Simulation summary

Within DFT (r2SCAN), orthorhombic Ca1 Ir1 Sb1 (Pnma, #62) is found to have an elastic stiffness constant C11 of 135 GPa, an elastic stiffness constant C12 of 62.9 GPa, an elastic stiffness constant C13 of 75.7 GPa, an elastic stiffness constant C22 of 185 GPa, an elastic stiffness constant C23 of 101 GPa and an elastic stiffness constant C33 of 175 GPa.
CaPdF4 (I-4m2) was studied in DFT (r2SCAN), where its closest Pd–F contact distance equals 1.96 angstrom and its closest Ca–F contact distance equals 2.42 angstrom.
Bi2MnPdO6 (R3) was studied in r2SCAN+U shifted to the HSE06 gap, where its computed energy difference ΔE (absorption onset minus band gap) equals 0.09 eV, its photon energy at which the direct absorption coefficient reaches 10 μm⁻¹ equals 1.50 eV, its α at 589 nm (direct transitions only) equals 52 per μm and its maximum theoretical PV efficiency for a 0.5-micrometer-thick absorber (direct absorption only) equals 30.4 %.
monoclinic Cl3 Er1 N1 Tb1 (C2/m, #12) was studied in r2SCAN+rVV10 shifted to the HSE06 gap (remark: 4f levels left out), where its photon energy at which the direct absorption coefficient reaches 1 μm⁻¹ equals 3.93 eV, its computed energy difference ΔE (absorption onset minus band gap) equals 0.85 eV, its photon energy at which the direct absorption coefficient reaches 10 μm⁻¹ equals 4.66 eV, its α at 589 nm (direct transitions only) equals 0.00 per μm and its maximum theoretical PV efficiency for a 0.5-micrometer-thick absorber (direct absorption only) equals 0.1 %.
orthorhombic Ru6 V5 Zn1 (Cmmm, #65) was studied in DFT (r2SCAN), where its DOS at EF equals 0.70 per eV per atom.
The Mössbauer hyperfine parameters of 99Ru in tetragonal Pd1 Ru2 Sc3 (P4/mmm, #123) was studied in DFT (r2SCAN), where its Ru isomer shift δ (vs. Ru metal) equals -0.11 mm/s, its Ru quadrupole coupling constant equals 0.18 mm/s, its EFG Vzz (Ru) equals 2.27 ×10²¹ V/m² and its (Vxx − Vyy)/Vzz at the Ru site equals 0.00.
Within DFT (r2SCAN), rhombohedral Ba3 O6 Rh1 Sc1 (R-3c, #167) is found to have a ∂Eg/∂p of 15.7 meV/GPa, a computed band-gap deformation potential dE_g/d ln V of -1.80 eV, a computed V(∂Eg^dir/∂V) of -1.99 eV and a bulk modulus of 115 GPa.
Within r2SCAN+rVV10, orthorhombic Cs2 Cu2 Nb1 Te4 (C222, #21) is found to have an average Bader volume of Cs of 36.9 Å3, an average Bader volume of Cu of 16.6 Å3, an average Bader volume of Nb of 18.0 Å3 and an average Bader volume of Te of 41.0 Å3.
orthorhombic distrontium germanide was studied in r2SCAN shifted to the HSE06 gap, where its refractive index for 589 nm light polarised parallel to the a-axis equals 3.93, its b-axis refractive index at 589 nm equals 3.91 and its refractive index nc at 589 nm equals 4.65.
Hf2PdCu (P4/mmm) was studied in DFT (r2SCAN), where its C_abs/V of a small sphere in water (400–700 nm) equals 27 μm²/μm³ and its C_abs/V of a small sphere in water (700–1350 nm) equals 4.8 μm²/μm³.
tetragonal Br4 Cs2 I2 Pt1 (I4/mmm, #139) was studied in r2SCAN+rVV10, where its ab-plane effective electron mass equals 0.62 mₑ and its me* along c equals 0.27 mₑ.
Within hybrid DFT (HSE06), cubic rubidium tetrathioarsenate (Rb3AsS4) (I-43m, #217) is found to have a computed band gap Eg of 3.34 eV.